Simulation summary

- non-crystalline Al2O3 with 7.2 surface OH groups per square nanometer, reaction O-H* + MoCl5 → O-MoCl4* + HCl at a full inhibitor layer of trimethoxy(phenyl)silane (bound by SiPh(OMe)3 + H* → SiC8H11O2* + CH4O; 1.8 per nm²), less one molecule per cell,, 1.11 nm² of surface per supercell: r²SCAN+rVV10 (remark: one patch of a glass that a learned potential made; the slab has a lower form) Bader charge of the reacting O atom at the transition state -1.22 e, Bader charge of the reacting H atom at the transition state 0.50 e, Bader charge of the reacting Mo atom at the transition state 2.20 e, Bader charge of the reacting Cl atom at the transition state -0.54 e
- a-Si3N4 surface bearing 4.3 NH2 groups and 4.3 NH groups per nm², reaction Mo(CO)6 → MoC6O6(NH2)* (in which the surface's Si-N bond parts, with what it took from the surface in brackets) at a full inhibitor layer of octylphosphonic acid (bound by OctPO3H2 + NH2* → PC8H18O3* + NH3; 4.3 per nm²), 10 Pa gas pressure, 1.16 nm² cell: transition-state theory on ωB97M-V//r²SCAN+rVV10 (remark: not checked against measurements; from a constrained structure, not a true saddle; its edge-sharing tetrahedra may be unusually reactive; one patch of a glass that a learned potential made; other bonds change too; the final products' energy is unknown; the slab has a lower form; with estimated vibrations) log10 of the net turnover frequency in s⁻¹ at 150 °C, neglecting competing reactions -94.0, log10 of the net turnover frequency in s⁻¹ at 250 °C, neglecting competing reactions -76.1, log10 of the net turnover frequency in s⁻¹ at 350 °C, neglecting competing reactions -63.9